Calculated properties

MoO₂I₂* → MoOI₂* + O* on Mo(321) precovered with 7.2 CO/nm², surface cell area 1.11 nm²
functional: optB88-vdW//rev-vdW-DF2
remark: the same calculation in rev-vdW-DF2 missed its lab check on clean surfaces' barriers; the layer rearranges into a higher form than its reference, and a lower one may exist; it may split as it lands; the saddle has no imaginary mode on a rigid slab; the surface itself rearranges
energy barrier for the surface reaction from the adsorbed initial state: 0.28 eV

cubic gallium arsenide, As vacancy next to a S-on-As substitution (VAs–SAs), total magnetic moment 0 μB for q = 0 and 1 μB for q = -1
functional: HISS
remark: the same atoms are lower as another defect; it has rearranged away from the named sites; such values missed their lab check
E_opt (vertical), electron photoionization to the conduction band from charge -1: 1.42 eV
vertical emission energy for radiative capture of a hole by the defect in charge state -1: 0.30 eV

In-Ga-Zn oxide (amorphous, 2:1:2 metal atomic ratio), O atom (bonded to 1 In, 1 Ga and 2 Zn; 3.42 Å from the defect) at interstitial H (charge -1; as a hydroxyl; nearest metals Zn at 2.6 Å, Zn at 2.7 Å, In at 2.7 Å, Ga at 3.0 Å and Zn at 3.2 Å)
functional: r2SCAN
remark: not checked against measurements; a learned potential made the glass; it may ionize in a larger cell; metals trap two of the electrons, and in HSE06 such forms are almost never as stable as charge +1; includes a lasting rearrangement of the glass; without the cell's charged background, about 0.2 eV higher per unit of positive charge; with the core hole its sign may differ
initial-state O 1s core-level binding energy shift relative to the O average in the defect-free film: 0.09 eV
initial-state chemical shift of the O 1s XPS binding energy from the same atom's defect-free value: 0.02 eV

polar o-ZrO₂ co-doped on the cation sublattice with Ba (3.12%) and Mo (3.12%), cell and ions relaxed to zero stress, single Zr₃₀BaMoO₆₄ SQS cell, single-domain state, 1 along the long axis, 3 along P measured from the fluorite phase
functional: LDA
remark: not checked against measurements
stiffness coefficient C11: 349 GPa
stiffness coefficient C22: 366 GPa
stiffness coefficient C33: 330 GPa
stiffness coefficient C23: 131 GPa
stiffness coefficient C13: 109 GPa
stiffness coefficient C12: 148 GPa

amorphous ZrO2 on amorphous Al2O3, Zr atom (bonded to 5 O at 2.05 to 2.14 Å; 2.5 Å from the defect's centre; 0.9 Å into the amorphous ZrO2 from the interface) at an O vacancy (charge -1; spin moment 1 μB; 1.9 Å into the amorphous ZrO2 from the interface) in a stack
functional: r²SCAN ΔSCF on HSE06 geometries
remark: atoms' shifts narrowly missed their lab check; one small model of the interface; the mean of any spin-split line; includes a move of the unpaired electrons, which photoemission may not show
Zr 3d BE shift (reference: mean peak position inside the amorphous ZrO₂, defect absent): -1.91 eV

Pd substituting for Ta in amorphous Ru₃₇Ta₃₇N₂₆, site-averaged
functional: r2SCAN
remark: not checked against measurements; a learned potential made the glass; some hops differ from the host atom's; only 1 site gave a value; sites were chosen for an easy hop of the host's atom
binding energy to a neighboring Ta vacancy (positive = attractive): -0.42 eV
vacancy-mechanism activation energy referenced to Ta self-diffusion, ΔEm − Eb with Eb positive for attraction: -0.05 eV

indium phosphide (space group F4̄3m, no. 216), Fe_In at the In core of the 30° Shockley partial dislocation, Burgers vector 1/6⟨112⟩, line along ⟨110⟩, glide plane (111), core structure: glide set, with its core atoms paired along the line, one defect per 16.7 Å of line
functional: HSE06 on r²SCAN geometries
remark: not checked against measurements; includes the potential of a charged line, which depends on the cell
Fermi level above the bulk VBM at which the defect at the core changes between charge states +1 and -1: 1.27 eV

the reaction MoOCl4* → MoOCl3* + Cl* on Si-terminated Mo3Si(110) precovered with 3.0 N(CH3)2 per nm², 1.35 nm² cell
functional: harmonic transition-state theory on r²SCAN+rVV10//rev-vdW-DF2
remark: the same calculation in rev-vdW-DF2 missed its lab check on clean surfaces' barriers; the layer rearranges into a higher form than its reference, and a lower one may exist; may be too fast, as any rise to the separated fragments isn't counted
base-10 logarithm of the forward reaction rate constant in s⁻¹ at 200 °C: 10.7
base-10 logarithm of the forward reaction rate constant in s⁻¹ at 300 °C: 11.0
base-10 logarithm of the forward reaction rate constant in s⁻¹ at 400 °C: 11.3
base-10 logarithm of the reaction probability per incident gas molecule at 300 °C, if not blocked by the layer: 0.0